When fcc Ir is calculated with PBEsol, the elastic constant C44 is 280.9 GPa, the Poisson's ratio (Hill average) is 0.241, the longitudinal speed of sound in a polycrystal is 5.591 km/s, the transverse speed of sound in a polycrystal is 3.264 km/s and the elastic Debye temperature is 446.8 K. Experiment gives it a C44 of 256 GPa (fcc, 298 K), a Poisson's ratio of 0.26 (fcc, 298 K, annealed), a longitudinal speed of sound of 5380 m/s (fcc, 293 K), a transverse speed of sound of 3050 m/s (fcc) and a Debye temperature of 420 K (low-temperature value).

We ran MACE-MPA-0+D3(BJ) (machine-learned potential) on B6Sb5N (space group P31m) and found that its elastic constant C44 is 40.22 GPa, its Poisson's ratio (Hill average) is 0.321, its longitudinal speed of sound in a polycrystal is 5.409 km/s, its transverse speed of sound in a polycrystal is 2.780 km/s and its elastic Debye temperature is 370.0 K.

When trigonal CdHgZnTe3 (space group P3m1, No. 156) is calculated with PET-MAD-S 1.6 (machine-learned potential), the elastic constant C44 is 14.09 GPa, the Poisson's ratio (Hill average) is 0.331, the longitudinal speed of sound in a polycrystal is 3.116 km/s, the transverse speed of sound in a polycrystal is 1.566 km/s and the elastic Debye temperature is 163.1 K.

When cubic Pd2ZnBi (space group Fm-3m, No. 225) (on the lattice of Pd2AgBi) is calculated with PBEsol, the elastic constant C44 is 3.07 GPa, the Poisson's ratio (Hill average) is 0.476 and the longitudinal speed of sound in a polycrystal is 3.196 km/s.

We ran PET-OMAD-S (machine-learned potential) on KLi3H8N4 (space group I-4) and found that its elastic constant C44 is 1.49 GPa and its Poisson's ratio (Hill average) is 0.339.

When tetragonal VHfCN (space group P4/mmm, No. 123) is calculated with SevenNet-l3i5 (machine-learned potential), the elastic constant C44 is 115.6 GPa, the Poisson's ratio (Hill average) is 0.281, the longitudinal speed of sound in a polycrystal is 7.210 km/s, the transverse speed of sound in a polycrystal is 3.982 km/s and the elastic Debye temperature is 596.6 K.

When MgB2ZrO6 (space group R-3) is calculated with MACE-MPA-0 (machine-learned potential), the elastic constant C44 is 59.63 GPa, the Poisson's ratio (Hill average) is 0.267, the longitudinal speed of sound in a polycrystal is 7.783 km/s, the transverse speed of sound in a polycrystal is 4.391 km/s and the elastic Debye temperature is 668.3 K.

We ran PBEsol on beta-brass (ZnCu) (space group Pm-3m) and found that its elastic constant C44 is 97.89 GPa and its Poisson's ratio (Hill average) is 0.369. In experiments on ZnCu (Pm-3m), the C44 is 82.4 GPa (single crystal) and the Poisson's ratio is 0.356 (298 K, adiabatic, Hill average of single-crystal elastic constants, ultrasonic).

When tetragonal YSc2GaN4 (space group I4/mmm, No. 139) (on the lattice of YSc2InN4) is calculated with SevenNet-l3i5 (machine-learned potential), the elastic constant C44 is 108.1 GPa, the Poisson's ratio (Hill average) is 0.244, the longitudinal speed of sound in a polycrystal is 7.338 km/s, the transverse speed of sound in a polycrystal is 4.270 km/s and the elastic Debye temperature is 602.4 K.

We ran SevenNet-0 (machine-learned potential) on hexagonal CaAuAs (space group P6_3/mmc, No. 194) and found that its elastic constant C44 is 12.07 GPa.

When hexagonal HfZr3AlN3 (space group P-6m2, No. 187) is calculated with PET-OMAD-S (machine-learned potential), the elastic constant C44 is 125.9 GPa, the Poisson's ratio (Hill average) is 0.238, the longitudinal speed of sound in a polycrystal is 6.429 km/s, the transverse speed of sound in a polycrystal is 3.770 km/s and the elastic Debye temperature is 518.7 K.

We ran PET-OMat-S (machine-learned potential) on LaCu2Si (space group R-3m) and found that its elastic constant C44 is 29.01 GPa, its Poisson's ratio (Hill average) is 0.311, its longitudinal speed of sound in a polycrystal is 4.519 km/s, its transverse speed of sound in a polycrystal is 2.367 km/s and its elastic Debye temperature is 297.6 K.

We ran PBEsol on hexagonal HgZnSe2 (space group P6_3mc, No. 186) and found that its elastic constant C44 is 17.56 GPa, its Poisson's ratio (Hill average) is 0.347, its longitudinal speed of sound in a polycrystal is 3.435 km/s, its transverse speed of sound in a polycrystal is 1.664 km/s and its elastic Debye temperature is 189.3 K.

When trigonal Mg3ZnO4 (space group P3m1, No. 156) is calculated with MACE-MPA-0 (machine-learned potential), the elastic constant C44 is 42.00 GPa, the Poisson's ratio (Hill average) is 0.327, the longitudinal speed of sound in a polycrystal is 7.353 km/s, the transverse speed of sound in a polycrystal is 3.728 km/s and the elastic Debye temperature is 540.0 K.

When hexagonal In3PAs2 (space group P6_3mc, No. 186) is calculated with PET-OMat-S+D3(BJ) (machine-learned potential), the elastic constant C44 is 22.26 GPa, the Poisson's ratio (Hill average) is 0.296, the Vickers hardness (empirical estimate) is 3.955 GPa, the longitudinal speed of sound in a polycrystal is 4.139 km/s, the transverse speed of sound in a polycrystal is 2.228 km/s and the elastic Debye temperature is 245.2 K.

When hexagonal Sc6BiSb (space group P-6m2, No. 187) is calculated with SevenNet-l3i5 (machine-learned potential), the elastic constant C44 is 23.10 GPa.

When tetragonal Be3MnCoZn3 (space group P-4m2, No. 115) is calculated with MACE-MPA-0 (machine-learned potential), the elastic constant C44 is 98.27 GPa.

When hexagonal Sc2ZnGeO6 (space group P-6m2, No. 187) is calculated with MACE-MPA-0 (machine-learned potential), the elastic constant C44 is 62.55 GPa.

We ran MACE-MPA-0+D3(BJ) (machine-learned potential) on rhombohedral Zn3InScO6 (space group R3m, No. 160) and found that its elastic constant C44 is 42.26 GPa, its Poisson's ratio (Hill average) is 0.354, its longitudinal speed of sound in a polycrystal is 6.084 km/s, its transverse speed of sound in a polycrystal is 2.893 km/s and its elastic Debye temperature is 414.9 K.

We ran SevenNet-0 (machine-learned potential) on rhombohedral Mo3TaCo12 (space group R-3m, No. 166) and found that its elastic constant C44 is 58.79 GPa.

We ran PET-MAD-S 1.6 (machine-learned potential) on W7Re (space group P-4m2) and found that its elastic constant C44 is 97.60 GPa, its Poisson's ratio (Hill average) is 0.284, its longitudinal speed of sound in a polycrystal is 4.689 km/s, its transverse speed of sound in a polycrystal is 2.574 km/s and its elastic Debye temperature is 339.0 K.

When Rb2Na2PBr (space group P4mm) is calculated with LDA, the elastic constant C44 is 6.31 GPa, the Poisson's ratio (Hill average) is 0.315, the longitudinal speed of sound in a polycrystal is 3.283 km/s, the transverse speed of sound in a polycrystal is 1.707 km/s and the elastic Debye temperature is 183.2 K.

We ran PBEsol on Co3GaN (space group Pm-3m) and found that its elastic constant C44 is 88.75 GPa, its largest spin moment on one atom is 0.797 μB, its Poisson's ratio (Hill average) is 0.306, its longitudinal speed of sound in a polycrystal is 6.705 km/s, its transverse speed of sound in a polycrystal is 3.543 km/s and its elastic Debye temperature is 545.5 K.

When hexagonal Nb3W2Si3 (space group P6_3/mcm, No. 193) is calculated with MACE-MPA-0 (machine-learned potential), the elastic constant C44 is 57.82 GPa.